First-principles data

| compound | space group | system | theory | remark | net magnetic moment μ [μ_B/atom] |
|---|---|---|---|---|---|
| Rb2MoOCl5 | I4mm | +2% biaxial strain in the (110) plane, other dimensions held | HSE06 hybrid DFT | - | 0.1 |
| tetragonal VRuFe<sub>2</sub> | #123 | - | DFT (PBEsol) | - | 0.5 |
| Li3NpS4 | Pmmm | - | DFT (PBEsol) | - | 0.3 |
| tetragonal MnNi<sub>5</sub>Ga<sub>2</sub> | #139 | - | DFT (PBEsol) | not the ground state | 0.6 |
| tetragonal K<sub>3</sub>NiO<sub>2</sub> | #136 | - | DFT (PBEsol) | - | 0.2 |
| tetragonal Nb<sub>2</sub>CoIrNi<sub>8</sub> | #115 | +1.6% strain along [100], no Poisson relaxation | r2SCAN meta-GGA | - | 0.3 |
| tetragonal Li<sub>2</sub>MnCl<sub>4</sub> | #121 | - | DFT (PBEsol) | - | 0.7 |
| Ni2MnFe | P4/mmm | - | r2SCAN meta-GGA | - | 1.9 |
| Mn3Se4 | Fd-3m | - | r2SCAN meta-GGA | - | 0.4 |
| cubic Co<sub>7</sub>Al | #225 | - | OFR2 | - | 1.3 |
| tetragonal USiS | #129 | - | PBEsol+SOC | - | 0.4 |
| tetragonal Fe<sub>3</sub>B<sub>2</sub> | #127 | external pressure of 6 GPa | DFT (PBEsol) | - | 1.0 |
| CoCu8 | I4/mmm | - | DFT-LDA | - | 0.1 |
| Fe3Ir2PdNi6 | Pmm2 | - | HSE06 hybrid DFT | - | 1.4 |
| orthorhombic Mn<sub>5</sub>CoSn<sub>6</sub> | #71 | - | DFT (PBEsol) | - | 0.9 |
| Na3MnO4 | I-42m | - | r2SCAN meta-GGA | - | 0.2 |